DFT results

Task: estimate the r2SCAN+rVV10 result for wurtzite GaN with Sc on 25% of the cation sites ((0001) film at -2% biaxial strain, one quasi-random Ga36Sc12N48 cell) (remark: not checked against measurements).
Answer: lattice constant a 3.202 Å and lattice constant c 5.283 Å

Q: What does TASK on r2SCAN geometries give for GaN (P63mc) with Si on 6.25% of the Ga sites (2.7×10²¹ cm⁻³) (periodic array of neutral dopants, at the undoped r2SCAN lattice, no spin-orbit coupling) (remark: not checked against measurements)?
A: The shift of the valence band edge on doping (aligned at the host's cores) is -0.079 eV, the spectral weight kept by the valence band edge is 83 %, the share of the valence band edge on Si is 0.2 %, the shift of the conduction band edge on doping (aligned at the host's cores) is -0.207 eV, the spectral weight kept by the conduction band edge is 97 % and the share of the conduction band edge on Si is 2.6 %.

Q: What does HSE06-D3(BJ)//r2SCAN+rVV10 give for the etch step CHF3(g) → CF2 (near the surface, with no covalent bond to it) + F (on 1 Ga) + H (on 1 N) (CHF3 breaking its C-F bond) on adsorbate-free GaN(10-10) (simulation cell of 0.99 nm²) (remark: not checked against measurements)?
A: The activation barrier (from the adsorbed state) is 0.75 eV, the transition-state energy (relative to the separated reactants) is 0.26 eV, the reverse barrier is 0.32 eV and the overall barrier (largest rise from any state to a later one) is 0.75 eV.

Task: estimate the r2SCAN+rVV10 result for La-doped wurtzite Al₀.₆₇Sc₀.₃₃N with La on 8.33% of cation sites ((0001) film, biaxial strain ε = -3%, one quasi-random cation arrangement in an Al₂₈Sc₁₆La₄N₄₈ cell).
Answer: mean Born effective charge of Al (perpendicular to c) 2.65 e, mean Born effective charge of Al (along c) 2.73 e, mean Born effective charge of Sc (perpendicular to c) 3.11 e, mean Born effective charge of Sc (along c) 3.26 e, mean Born effective charge of La (perpendicular to c) 3.86 e and mean Born effective charge of La (along c) 3.92 e

Task: estimate the HSE06 on r2SCAN geometries result for an O atom (bonded to 2 In and 2 Zn; 3.26 Å from the defect) at an O vacancy (charge 0; the missing O was bonded to 3 In; nearest metals In at 1.8 Å, In at 2.3 Å, In at 2.3 Å, Ga at 3.6 Å and Zn at 3.6 Å) in low-density a-InGaZnO₄ (ρ = 5.53 g/cm³) (remark: such values missed their lab check; a learned potential made the glass).
Answer: quadrupole coupling C_Q of ¹⁷O -2.07 MHz

Task: estimate the B2GP-PLYP-D3(BJ)//ωB97X-D3(BJ) result for the MoF₂ + S⁺ + 2e⁻ channel in the electron ionization of gas-phase MoSF₂ (remark: not checked against measurements; spin-contaminated).
Answer: thermochemical threshold energy at 0 K 14.94 eV

Q: What does r2SCAN+rVV10 give for In_2 on clean α-Al₂O₃(0001) (most stable isomer lying flat on the surface)?
A: The shortest In-In distance within the cluster is 3.76 Å, the shortest distance to a surface O atom is 2.39 Å, the net Bader charge on the cluster is 0.71 e, the net Hirshfeld spin moment on the cluster is 0.0 μB and the adhesion energy against the free cluster frozen in this shape (positive if bound) is 3.10 eV.

Task: estimate the r2SCAN+rVV10 result for B-doped wurtzite Al₀.₇₅Sc₀.₂₅N with B on 4.17% of cation sites (zero stress, one Al₃₄Sc₁₂B₂N₄₈ special quasirandom structure (SQS)).
Answer: longitudinal sound speed along c at open circuit 9.30 km/s